GaAl2BN4 (I-4), at 4 GPa by HSE06+BSE → refractive index at 589 nm with excitons 2.275
PbZn3Se2Te2 (Amm2) by r2SCAN → static dielectric constant 17
InGa2P3 (Cmc21), -2.4% biaxial strain in the (100) plane by GFN1-xTB (tight binding) → energy relative to the unstrained cell 12.04 meV/atom, mean in-plane stress, positive in tension -3.444 GPa
CaHfIr2Al (I-4m2) by SOGGA11 → volume 21 Å³ per atom
A15 V3Ga (Pm-3n), -3% biaxial strain in the (001) plane by PBEsol → density 7.175 g/cm³, mean distance to the nearest neighbour 2.329 Å, shortest distance from V to its first shell of neighbours 2.132 Å, longest distance from V to its first shell of neighbours 3.004 Å, strain normal to the (001) plane 3.981 % [lab value: unstrained V3Ga (Pm-3n): density = 6.64 g/cm³ (x-ray lattice parameters)]
Lu3AlC (Pm-3m), on the lattice of Y3AlC by HSE06 → density of states within about 0.2 eV of the Fermi level 0.095 states/eV per atom
CoIr3Sb4Te4 (R3), -1.2% biaxial strain in the (0001) plane by PBEsol → volume 21 Å³ per atom
CaO3 (Aea2), +1.5% biaxial strain in the (001) plane, other dimensions held by r2SCAN → lowest optical phonon at the zone centre (negative if imaginary) 90.34 cm⁻¹, mean electronic relative permittivity 2.970, long-wavelength refractive index (mean over directions) 1.723
AuAl (Pm-3m) by MS2 → density of states within about 0.2 eV of the Fermi level 0.351 states/eV per atom, mean Fermi velocity 10.46 10⁵ m/s
Mg3Zn3HfO8 (C2/m) by SOGGA (remark: doubtful) → hole mass (harmonic mean over directions) 0.833 m_e
BiInO3 (Cm) by PBEsol → calculated band gap 2.1 eV
L12 FePd3, at 10 GPa by MACE-MPA-0 (machine-learned potential) → volume 14 Å³ per atom